Simulation summary

When C10H12Cl2N2Si [C2/c] is calculated with r²SCAN+rVV10, the electron mass (at 4° from [101]) is 4.9 m_e, the electron mass (along b) is 37 m_e and the electron mass (at 9° from [10−1]) is 46 m_e. We ran r2SCAN on Rb5PuO6 [C2/m] and found that its electron mass (at 8° from [10−1]) is 20 m_e and its electron mass (at 6° from [101]) is 30 m_e. When C2H3Cl3 [P2_1/c] is calculated with r²SCAN+rVV10, the electron mass (at 15° from [101]) is 0.46 m_e, the electron mass (along b) is 5.8 m_e and the electron mass (at 27° from [10−1]) is 17 m_e. We ran r2SCAN on Ra3CaPb2O6 [P-3m1] and found that its electron mass (in the ab plane) is 0.50 m_e and its electron mass (along c) is 1.2 m_e. We ran r2SCAN on EuSc(BO3)2 [R-3] and found that its electron mass (in the ab plane) is 9.9 m_e and its electron mass (along c) is 16 m_e. When Ba3SrPa2O9 [C2] is calculated with r2SCAN, the electron mass (along c) is 8.8 m_e and the electron mass (along b) is 35 m_e. We ran r²SCAN+rVV10 on C10H16BrN3 [Cc] and found that its electron mass (along c) is 2.2 m_e. We ran r²SCAN+rVV10 on C8H28Cl8N4O2Sn [P-1] and found that its electron mass (at 3° from b) is 0.96 m_e, its electron mass (at 5° from the normal to the bc plane) is 4.8 m_e and its electron mass (at 6° from c) is 12 m_e.